Calculated properties

Task: estimate the r2SCAN+rVV10 result for In4PbSi (R3m) (remark: doubtful: it includes the strain energy of another functional's geometry).
Answer: formation energy 0.2 eV/atom